At the r²SCAN level, an O atom (of a hydroxyl; neighbours Ga at 2.01 Å (which has 5 O), Zn at 2.01 Å (4 O), Zn at 2.10 Å (5 O); H at 0.971 Å; 0.97 Å from the defect) at interstitial H (charge +1; as a hydroxyl; nearest metals Ga at 2.4 Å, Zn at 2.4 Å, Zn at 2.5 Å, Zn at 2.8 Å and Ga at 2.9 Å) in amorphous InGaZnO4 (remark: not checked against measurements; a learned potential made the glass; without the cell's charged background, about 0.2 eV higher per unit of positive charge; with the core hole its sign may differ) shows an initial-state O 1s core-level binding energy shift relative to the O average in the defect-free film of 0.66 eV and a ΔE_B(O 1s, initial state) with respect to the same site in the defect-free cell of 0.82 eV.